Simulation summary

We ran r2SCAN+rVV10 on the reaction Si(OH)(OtBu)3 → Si(OtBu)3* + OH* (Si(OH)(OtBu)3 = tris(tert-butoxy)(hydroxy)silane) at a full inhibitor layer of (dimethylamino)trimethylsilane (bound by SiMe3(NMe2) → SiC5H14N* + ½ H2; 2.0 per nm²) on clean (110) facet of W (1.48 nm² cell) (remark: not checked against measurements; an unconfirmed saddle; its electronic state is in doubt) and found that its apparent barrier (transition state vs. separated reactants) is 2.48 eV, its activation barrier from the adsorbed state is 3.33 eV and its transition-state energy difference between the inhibited and uninhibited surfaces (inhibited − uninhibited, each at its best site) is 4.44 eV. We ran transition-state theory on r2SCAN+rVV10 on MoCl5 adsorbed on a full inhibitor layer of CF3C2H4SH (bound by CF3C2H4SH → C3H4SF3* + ½ H2; 5.6 per nm²), less one molecule per cell, on clean (100)-oriented TiN surface (1.78 nm² cell, gas at 10 Pa) (remark: not checked against measurements; its electronic state is in doubt; with estimated vibrations) and found that its base-10 logarithm of the equilibrium fractional coverage of the intact adsorbate at 400 °C, without reactions is -9.4. When the reaction HfCp(NMe2)3 → Hf(NMe2)3* + C5H5* (HfCp(NMe2)3 = (cyclopentadienyl)tris(dimethylamido)hafnium) on 0.25 ML O(hcp)/Ru(0001) in the (2×2) phase (1.01 nm² cell) is calculated with optB88-vdW//r2SCAN+rVV10 (remark: r2SCAN+rVV10 missed its lab check on barriers; from a constrained structure, not a true saddle), the apparent barrier (transition state vs. separated reactants) is -1.49 eV. We ran transition-state theory on HSE06-D3(BJ)//r2SCAN+rVV10 on the reaction Ru(dmbd)(CO)3 → Ru(dmbd)(CO)2* + CO (Ru(dmbd)(CO)3 = tricarbonyl(2,3-dimethylbutadiene)ruthenium) on amorphous HfO2 with 6.7 F per nm² (1.19 nm² cell, gas at 10 Pa) (remark: r2SCAN+rVV10 missed its lab check on sticking probabilities; one patch of a glass that a learned potential made; the slab has a lower form) and found that its Arrhenius E_a of the reaction from the adsorbed state at 250 °C is 1.37 eV, its decadic logarithm of the rate coefficient in s⁻¹ for reaction out of the adsorbed state at 250 °C is 0.0, its common logarithm of the rate coefficient for the reverse process (per second) at 250 °C is 8.8 and its log10 of the reactive sticking probability at 250 °C is -7.9. We ran rev-vdW-DF2//r2SCAN+rVV10 on the reaction MoO2Cl2 → MoOCl2* + O* at a full inhibitor layer of butanethiol (bound by BuSH → C4H9S* + ½ H2; 5.9 per nm²), less one molecule per cell, on clean (110) facet of Mo (1.54 nm² cell) (remark: not checked against measurements) and found that its ΔE_rxn (separated reactants → adsorbed products) is -3.66 eV. We ran transition-state theory on r2SCAN+rVV10 on the reaction O-H* + Ru(EtCp)2 → O-Ru(EtCp)* + EtCpH (Ru(EtCp)2 = bis(ethylcyclopentadienyl)ruthenium) at a full inhibitor layer of 1,3-dimethylimidazol-2-ylidene (bound by IMe + H* → C5H9N2*; 0.7 per nm²) on a-SiO2 with a surface OH coverage of 4.1 per nm² (1.45 nm² cell, gas at 10 Pa) (remark: not checked against measurements; one patch of a glass that a learned potential made; the slab has a lower form; with estimated vibrations) and found that its log10 of the pre-exponential factor for product desorption in s⁻¹ at 250 °C is 20.5. When the reaction [C4H9S]* + AlEt3 → Et* + [C4H9S]AlEt2 (AlEt3 = triethylaluminium) at a full inhibitor layer of butanethiol (bound by BuSH → C4H9S* + ½ H2; 6.1 per nm²) on clean (111) facet of Cu (1.48 nm² cell) is calculated with r2SCAN+rVV10 (remark: not checked against measurements; a higher saddle may lie on the way; a surface atom is drawn up, over an unknown barrier; an inhibitor lifts off the surface, over an unknown barrier; an unconfirmed saddle), the apparent barrier (transition state vs. separated reactants) is 1.72 eV and the activation barrier from the adsorbed state is 2.21 eV. When the reaction MoF6 → MoF5(Cl)* + F* (in which the surface's Si-Cl bond parts, with what it took from the surface in brackets) on β-Si3N4(0001) terminated with 6.0 Cl/nm² and 6.0 NH/nm² (1.50 nm² cell) is calculated with rev-vdW-DF2//r2SCAN+rVV10 (remark: r2SCAN+rVV10 missed its lab check on barriers), the activation barrier from the adsorbed state is 1.74 eV and the apparent barrier (transition state vs. separated reactants) is 1.55 eV. When the reaction Ru(chd)(cymene·H)* + H2 → Ru(cymene·H)(H2)* + chd on amorphous WO3 with 4.1 OH per nm² (a model of tungsten's native oxide), carrying the product of O-H* + Ru(cymene)(chd) → O-Ru(chd)(cymene·H)* (1.46 nm² cell) is calculated with HSE06-D3(BJ)//r2SCAN+rVV10 (remark: not checked against measurements; a higher saddle may lie on the way; a lower path may exist; an unconfirmed saddle; one patch of a glass that a learned potential made), the activation barrier from the adsorbed state is 1.05 eV and the apparent barrier (transition state vs. separated reactants) is 0.97 eV. When the reaction MoF6 → MoF5* + F* at a full inhibitor layer of butylphosphonic acid (bound by BuPO3H2 + OH* → PC4H10O3* + H2O; 5.4 per nm²) on a-Al2O3 with a surface OH coverage of 7.2 per nm² (1.11 nm² cell) is calculated with optB88-vdW//r2SCAN+rVV10 (remark: not checked against measurements; from a constrained structure, not a true saddle; one patch of a glass that a learned potential made; the reference layer relaxed to a lower form; the slab has a lower form), the transition-state energy difference between the inhibited and uninhibited surfaces (inhibited − uninhibited, each at its best site) is 6.17 eV.